formula & case & functional & remark & result \\
\hline
isolated Se⁰–Sr⁰ atom pair & lowest-energy state found, with respect to the isolated atoms & scalar-relativistic ωB97M-V & not checked against measurements & interaction potential at an internuclear distance of 1.3 Å 52.44 eV; interaction potential at an internuclear distance of 1.4 Å 35.74 eV; interaction potential at an internuclear distance of 1.5 Å 24.75 eV; interaction potential at an internuclear distance of 1.6 Å 16.78 eV; interaction potential at an internuclear distance of 1.8 Å 6.483 eV; interaction potential at an internuclear distance of 2 Å 0.994 eV \\
an isolated pair of neutral C and S atoms & lowest electronic state found, relative to the separate atoms & scalar-relativistic r2SCAN & not checked against measurements & interaction potential at an internuclear distance of 0.8 Å 64.60 eV; interaction potential at an internuclear distance of 0.9 Å 35.16 eV; interaction potential at an internuclear distance of 1 Å 16.43 eV; interaction potential at an internuclear distance of 1.1 Å 5.126 eV; interaction potential at an internuclear distance of 1.2 Å -1.416 eV; interaction potential at an internuclear distance of 1.3 Å -4.977 eV \\